compound & space group & system & theory & remark & hole conductivity effective mass (directional harmonic mean) [m_0] \\
\hline
Mo4SeTe7 & #156 & uniaxially strained by +1% along [1-100] & DFT-LDA & doubtful: the gap is so narrow that the bands may be inverted & 1.136 \\